Computed values

crystal & symmetry & functional & remark & ΔEf [eV/atom] \\
\hline
LiCa₃ & Pm-3m & DFT (r2SCAN) & doubtful: it includes the strain energy of another functional's geometry & 0.07 \\
TiWAlC & P63mc & DFT (LDA) & - & -0.53 \\
YAuGe & P6₃mc & DFT-PBEsol & - & -0.91 \\
TiTaC₂ & P4/mmm & DFT-PBEsol & - & -0.87 \\